DFT results

Crystal  Symmetry  Case  Theory  Remark  Result  experiment
monoclinic Cu7GaAl4  C2/m  -  r2SCAN meta-GGA  -  K0 122 GPa  -
monoclinic Y4Ge5Si2  P2/m  -  r2SCAN meta-GGA  -  density 5.61 g/cc; energy relative to competing phases 22 meV atom⁻¹; E_coh 4.83 eV/atom; Fermi-level density of states 0.28 per eV per atom  -
tetragonal MoZn3(101) slab  I4/mmm  -  r2SCAN meta-GGA  -  Ead (intact H2O, r2SCAN) -0.56 eV  -
Cd5SeS4  R3m  -  the study of doping limits (r²SCAN+rVV10, against HSE06's band edges)  -  CBM energy minus n-type Fermi-level pinning energy -0.73 eV; p-type Fermi-level pinning energy above the valence-band maximum -0.21 eV; lower of the two doping limits, each measured into the gap from its band edge -0.73 eV  -
orthorhombic CdSiN2  Pna2_1  -  the RPA on the rivals' mixture (on r²SCAN's orbitals)  -  RPA energy with respect to decomposition products 38 meV atom⁻¹  -
hcp Y(0001) slab  P6_3/mmc  -  r2SCAN meta-GGA  -  work function φ 3.53 eV  Y (P63/mmc): work function 3.23 eV
triclinic CrV3O6  P1  -  r²SCAN+U  -  density 4.98 g/cc; energy relative to competing phases 6 meV atom⁻¹  -
Mn3Pd5  Cmmm  (221) surface  r2SCAN meta-GGA  -  surface energy per unit area 1.56 J m⁻²  -
orthorhombic BaGa2Se4  Fddd  -  r²SCAN+rVV10  -  modulus of rigidity (G) 18 GPa; E-modulus 46 GPa  -
monoclinic KCuPtSe5  P2_1/m  -  HSE06 hybrid DFT  -  computed band gap 1.88 eV  -
orthorhombic perovskite CaVO3  -  -  r2SCAN meta-GGA  -  maximum on-site magnetic moment 0.82 μ_B; magnetic polarization J 0.22 T; modulus of the electron spin polarization P(EF) 100 %; lowest energy among non-FM spin configurations, referenced to FM 12 meV per magnetic atom  -
Tl  P63/mmc  (21-30) surface  r²SCAN+rVV10  -  work function φ 3.70 eV  Tl (P63/mmc): work function 4.02 eV
triclinic Te2O3F2  P-1  -  HSE06+D3  -  average volume per atom 14.3 Å^3/atom  -
tetragonal Fe3CoAl4  P4/mmm  -  r2SCAN meta-GGA  -  density 5.66 g/cc; energy relative to competing phases 15 meV atom⁻¹; E_coh 4.44 eV/atom; Fermi-level density of states 0.23 per eV per atom  -
cubic Ta4Mo3Ir  Im-3m  -  r2SCAN meta-GGA  -  formation energy from the elements -0.38 eV/atom  -
tetragonal HfTi4N4  I4/m  -  DFT (PBEsol)  -  total magnetic moment per atom 0.00 μB per atom  -
fcc Ir  Fm-3m  -  r2SCAN meta-GGA  -  K0 380 GPa  bulk modulus 355 GPa (fcc)
rhombohedral HgGa4P4Se  R3m  -  r2SCAN meta-GGA  -  formation energy from the elements -0.44 eV/atom  -
orthorhombic Sr3Ag3Cd2  Cmcm  -  r2SCAN meta-GGA  -  formation energy from the elements -0.31 eV/atom  -
tetragonal Ca2ZnAsN(211) slab  P4/mmm  -  r2SCAN meta-GGA  -  work function φ 3.00 eV  -
orthorhombic GaO  Pbca  v(Ga)[0] defect, Ga-rich chemical potentials  r2SCAN meta-GGA  -  E_form 5.71 eV  -
Nb6GaSn  Pm-3  (100) surface  r2SCAN meta-GGA  on the Nb side of (100), with the saddle 0.65 eV below the gas  dissociative adsorption barrier of gas-phase H2O (r2SCAN) 0.00 eV  -
cubic Hf2ZrN4(100) slab  Fd-3m  -  r2SCAN meta-GGA  -  surface energy per unit area 1.31 J m⁻²  -
orthorhombic Bi2MoO6  Pca2_1  -  r2SCAN meta-GGA  -  modulus of rigidity (G) 46 GPa; E-modulus 103 GPa  -